Calculated properties

| crystal | symmetry | system | functional | result |
|---|---|---|---|---|
| Mn3Al5 | I4/mmm | (112) surface | r²SCAN | work function Φ 4.19 eV |
| SrAl2SiO3N2 | P212121 | - | r²SCAN | K_0 126 GPa |
| Gd-Pd-Zn compound GdPdZn2 | Cmcm | (010) surface plane | r²SCAN | work function Φ 2.97 eV |
| GdCuO3 | R-3c | - | r2SCAN+U | ρ 8.21 g/cm³; formation energy ΔE_cp relative to the most competing phases 85 meV per atom |
| Ta-Ru-Be compound TaRuBe4 | F-43m | - | MS2 | enthalpy of formation -0.40 eV/atom |
| strontium manganese nitride Sr5Mn2N6 | C2/c | - | r2SCAN+DMFT at 600 K with a fixed double counting, paramagnetic | E_g (DMFT, paramagnetic) 0.0 eV; largest instantaneous local magnetic moment along one axis from DMFT 2.44 Bohr magnetons; largest long-lived local moment along one axis in paramagnetic DMFT 1.85 Bohr magnetons |
| SrCa2MgSi2O8 | P-3 | - | diffusion Monte Carlo on cohesion (with LDA's fixed nodes) | atomisation energy per atom calculated with diffusion QMC 6.02 eV/atom |
| scandium bismuth arsenide Sc2BiAs | P63/mmc | - | r²SCAN | ρ 6.53 g/cm³; formation energy ΔE_cp relative to the most competing phases 17 meV per atom; cohesive energy of the solid 4.51 eV/atom; electronic density of states at the Fermi level N(E_F) 0.23 per eV per atom |
| Mn-Fe-Sn compound Mn2FeSn3 | Cmmm | (001) surface plane | r²SCAN | surface energy σ 0.91 J/m^2 |
| 2H-cuprous chromite | - | - | r²SCAN | shear modulus 60 GPa; Young's modulus E 161 GPa |
| zinc manganese sulfide ZnMnS2 | P3m1 | - | r2SCAN+DMFT at 600 K | spectral weight on magnetic ions normalised to the total at the poorer edge of the DMFT energy gap, assigned 0 if there is no gap or a broad band sets it 0.00 % |
| yttrium zirconium nitride YZr2N | Cmmm | - | r²SCAN | K_0 100 GPa |
| bismuth indium oxide BiInO4 | Cmmm | - | r²SCAN | shear modulus 65 GPa; Young's modulus E 172 GPa |
| Zr3GeO8 | I-42m | - | G0W0 with spin-orbit coupling | theoretical bandgap energy 6.15 eV |
| Co7O12As2 | Imma | - | PBEsol+DMFT at 600 K, paramagnetic | largest instantaneous local magnetic moment along one axis from DMFT 2.90 Bohr magnetons; largest long-lived local moment along one axis in paramagnetic DMFT 2.88 Bohr magnetons; DMFT band gap in the paramagnetic phase 2.7 eV |
| Fe5Si | P-3m1 | (01-12) surface | r²SCAN | work function Φ 4.75 eV |